Calculated properties

We ran HSE06 on the (101) facet of Hf4In5Mg (P4/mmm) (12.2 Å thick film) and found that its density of electronic states g(E) within roughly 0.2 eV on either side of the Fermi level is 0.547 states/eV per atom.
We ran HSEsol on O6RaSb2 (P-31m) and found that its calculated band gap is 4.6 eV.
We ran optPBE-vdW on Bi substituting for In in In (I4/mmm) (1 in 32) and found that its density of electronic states g(E) within roughly 0.4 eV on either side of the Fermi level is 0.466 states/eV per atom.
When the (010) facet of MgRhSi2 (Cmcm) (17.9 Å thick film) is calculated with HSE12s, the vacuum work function is 3.5 eV.